Calculated properties

Task: estimate the RPBE//r2SCAN+rVV10 result for a full inhibitor layer of 1-hexyne (bound by BuCCH → C6H9* + ½ H2) on bare Mo(110) (1.54 nm² cell, 5.9 molecules per nm²) (remark: r2SCAN+rVV10 missed its lab check on layers' densities and losses).
Answer: mean reaction energy per molecule -1.54 eV and re-adsorption reaction energy of the least strongly bound molecule 0.35 eV

Q: What does r2SCAN+rVV10 give for a full inhibitor layer of methoxytrimethylsilane (bound by SiMe3(OMe) + H* → SiC3H9* + CH4O) on amorphous Al₂O₃ with 7.2 OH per 100 Å² of surface (inhibitor coverage 2.7 nm⁻² (molecules), 1.11 nm² cell) (remark: this method missed its lab check on layers' densities and losses; one patch of a glass that a learned potential made; sensitive to the site; the slab has a lower form; this layer may not form)?
A: The mean reaction energy per molecule is -0.50 eV and the re-adsorption reaction energy of the least strongly bound molecule is -0.49 eV.

Q: What does rev-vdW-DF2//r2SCAN+rVV10 give for a full inhibitor layer of butyltrihydroxysilane (bound by Si(nBu)(OH)3 → SiC4H11O3* + ½ H2) on W(110) (clean surface) (inhibitor coverage 5.4 nm⁻² (molecules), 1.48 nm² cell) (remark: r2SCAN+rVV10 missed its lab check on layers' densities and losses; its electronic state is in doubt)?
A: The mean reaction energy per molecule is -2.40 eV and the re-adsorption reaction energy of the least strongly bound molecule is -2.27 eV.

Task: estimate the ωB97M-V//r2SCAN+rVV10 result for a full inhibitor layer of pyrrole (bound by pyrrole + OH* → C4H4N* + H2O) on amorphous HfO₂ with 6.7 OH per 100 Å² of surface (inhibitor coverage 3.3 nm⁻² (molecules), 1.19 nm² cell) (remark: r2SCAN+rVV10 missed its lab check on layers' densities and losses; one patch of a glass that a learned potential made; the full layer is unfavourable at 200 °C and 100 Pa).
Answer: mean reaction energy per molecule 0.40 eV and re-adsorption reaction energy of the least strongly bound molecule 0.46 eV

Task: estimate the rev-vdW-DF2//r2SCAN+rVV10 result for a full inhibitor layer of iodoethane (bound by EtI → C2H4* + I* + ½ H2) on Ru(0001) (clean surface) (inhibitor coverage 2.5 nm⁻² (molecules), 1.57 nm² cell) (remark: r2SCAN+rVV10 missed its lab check on layers' densities and losses; the first product reacted further).
Answer: mean reaction energy per molecule -2.74 eV and re-adsorption reaction energy of the least strongly bound molecule -2.71 eV

Q: What does r2SCAN+rVV10 give for a full inhibitor layer of HCOOH (bound by HCOOH + OH* → CHO2* + H2O) on amorphous SiO₂ with 4.1 OH per 100 Å² of surface (inhibitor coverage 4.1 nm⁻² (molecules), 1.45 nm² cell) (remark: this method missed its lab check on layers' densities and losses; one patch of a glass that a learned potential made; the full layer is unfavourable at 200 °C and 100 Pa; the slab has a lower form)?
A: The mean reaction energy per molecule is 0.26 eV and the re-adsorption reaction energy of the least strongly bound molecule is 0.37 eV.

Task: estimate the r2SCAN+rVV10 result for a full inhibitor layer of butylamine (bound by BuNH2 → C4H10N* + ½ H2) on clean TiN(100) surface (inhibitor coverage 5.6 nm⁻² (molecules), 1.78 nm² cell) (remark: this method missed its lab check on layers' densities and losses).
Answer: mean reaction energy per molecule -0.99 eV and re-adsorption reaction energy of the least strongly bound molecule -1.20 eV

Task: estimate the HSE06-D3(BJ)//r2SCAN+rVV10 result for a full inhibitor layer of butanethiol (bound by BuSH + Cl* → C4H9S* + HCl) on Si(100)-(2×1) with Cl-Si-Si-Cl surface dimers (one Cl per dimer atom) (inhibitor coverage 6.8 nm⁻² (molecules), 1.18 nm² cell) (remark: r2SCAN+rVV10 missed its lab check on layers' densities and losses; the full layer is unfavourable at 200 °C and 100 Pa; this layer may not form).
Answer: mean reaction energy per molecule 0.10 eV and re-adsorption reaction energy of the least strongly bound molecule 0.10 eV

Q: What does r2SCAN+rVV10 give for a full inhibitor layer of butanal (bound by butanal → C4H8O*) on amorphous MoO₃ with 4.1 × 10¹⁴ OH/cm² (model of Mo native oxide) (inhibitor coverage 4.8 nm⁻² (molecules), 1.46 nm² cell) (remark: this method missed its lab check on layers' densities and losses; one patch of a glass that a learned potential made; some protons have moved; this layer may not form)?
A: The mean reaction energy per molecule is -0.66 eV and the re-adsorption reaction energy of the least strongly bound molecule is -0.61 eV.

Task: estimate the optB88-vdW//r2SCAN+rVV10 result for a full inhibitor layer of 3-hexyne (bound by hexyne → C6H9* + ½ H2) on Pt(111) (clean surface) (inhibitor coverage 3.0 nm⁻² (molecules), 1.67 nm² cell) (remark: r2SCAN+rVV10 missed its lab check on layers' densities and losses).
Answer: mean reaction energy per molecule -1.84 eV and re-adsorption reaction energy of the least strongly bound molecule -0.83 eV

Q: What does optB88-vdW//r2SCAN+rVV10 give for a full inhibitor layer of butyl(dimethylamino)dimethylsilane (bound by SiMe2(nBu)(NMe2) → SiC8H20N* + ½ H2) on Cu(111) (clean surface) (inhibitor coverage 1.3 nm⁻² (molecules), 1.48 nm² cell) (remark: r2SCAN+rVV10 missed its lab check on layers' densities and losses)?
A: The mean reaction energy per molecule is -0.43 eV and the re-adsorption reaction energy of the least strongly bound molecule is -0.55 eV.

Q: What does HSE06-D3(BJ)//r2SCAN+rVV10 give for a full inhibitor layer of benzoic acid (bound by PhCOOH + NH2* → C7H5O2* + NH3) on amorphous Si₃N₄ surface with 4.3 NH₂ nm⁻² and 4.3 NH nm⁻² (inhibitor coverage 4.3 nm⁻² (molecules), 1.16 nm² cell) (remark: r2SCAN+rVV10 missed its lab check on layers' densities and losses; one patch of a glass that a learned potential made; the slab has a lower form)?
A: The mean reaction energy per molecule is -0.79 eV and the re-adsorption reaction energy of the least strongly bound molecule is -0.57 eV.

Q: What does rev-vdW-DF2//r2SCAN+rVV10 give for a full inhibitor layer of ethanol (bound by EtOH + OH* → C2H5O* + H2O) on amorphous WO₃ slab with a surface OH density of 4.1 per nm², modeling the native oxide on tungsten (inhibitor coverage 3.4 nm⁻² (molecules), 1.46 nm² cell) (remark: r2SCAN+rVV10 missed its lab check on layers' densities and losses; another form might fill its gaps; one patch of a glass that a learned potential made; this layer may not form)?
A: The mean reaction energy per molecule is -0.21 eV and the re-adsorption reaction energy of the least strongly bound molecule is 0.06 eV.